Computed values

Within r2SCAN with semicore states, an O atom (bonded to 1 In and 3 Zn at 1.87 to 2.18 Å) in amorphous indium gallium zinc oxide with an atomic ratio of In:Ga:Zn = 1:1:2 (non-defective cell, melt-quench realization 1) (remark: such values missed their lab check; a learned potential made the glass) is found to have an oxygen-17 quadrupolar coupling C_Q of -3.14 MHz.
An O atom (bonded to 3 In and 1 Ga at 1.92 to 2.39 Å) in amorphous In-Ga oxide (In:Ga = 3:1) (defect-free, quenched sample 1) was studied in r2SCAN with semicore states (remark: such values missed their lab check; a learned potential made the glass), where its oxygen-17 quadrupolar coupling C_Q equals 4.28 MHz.
Within LAK on r2SCAN geometries, an O atom (bonded to 1 In, 1 Ga and 2 Zn at 1.87 to 2.38 Å) in am-InGaZnO4 (non-defective cell, melt-quench realization 7) (remark: such values missed their lab check; a learned potential made the glass) is found to have an oxygen-17 quadrupolar coupling C_Q of 3.95 MHz.
An O atom (bonded to 3 In at 2.00 to 2.11 Å) in amorphous indium gallium zinc oxide with an atomic ratio of In:Ga:Zn = 4:1:1 (non-defective cell, melt-quench realization 2) was studied in r2SCAN with semicore states (remark: such values missed their lab check; a learned potential made the glass), where its oxygen-17 quadrupolar coupling C_Q equals 5.19 MHz.
Within LAK on r2SCAN geometries, an O atom (bonded to 4 In; 3.33 Å from the defect) at interstitial H (charge +1; as a hydroxyl; nearest metals In at 2.6 Å, In at 2.7 Å, In at 2.8 Å, Ga at 3.0 Å and In at 3.2 Å) in amorphous In-Ga-Zn oxide (In:Ga:Zn = 10:1:1) (remark: such values missed their lab check; a learned potential made the glass; the sign means little, as η is near 1) is found to have an oxygen-17 quadrupolar coupling C_Q of 1.76 MHz.
An O atom (bonded to 2 In and 1 Ga at 1.86 to 2.07 Å) in amorphous indium gallium zinc oxide with an atomic ratio of In:Ga:Zn = 3:1:1 (non-defective cell, melt-quench realization 1) was studied in r2SCAN with semicore states (remark: such values missed their lab check; a learned potential made the glass), where its oxygen-17 quadrupolar coupling C_Q equals 3.64 MHz.
An O atom (bonded to 2 In, 1 Ga and 1 Zn at 1.97 to 2.20 Å) in amorphous indium gallium zinc oxide with an atomic ratio of In:Ga:Zn = 3:2:1 (non-defective cell, melt-quench realization 2) was studied in r2SCAN with semicore states (remark: such values missed their lab check; a learned potential made the glass; the sign means little, as η is near 1), where its oxygen-17 quadrupolar coupling C_Q equals 1.70 MHz.
Within HSE06 on r2SCAN geometries, an O atom (bonded to 2 Ga and 1 Zn; 3.34 Å from the defect) at an O vacancy (charge +2; the missing O was bonded to 2 Ga and 1 Zn; nearest metals Zn at 2.2 Å, Ga at 2.3 Å, Ga at 2.3 Å, Ga at 3.0 Å and Ga at 3.2 Å) in amorphous indium gallium zinc oxide with an atomic ratio of In:Ga:Zn = 1:2:1 (remark: such values missed their lab check; a learned potential made the glass) is found to have an oxygen-17 quadrupolar coupling C_Q of 4.83 MHz.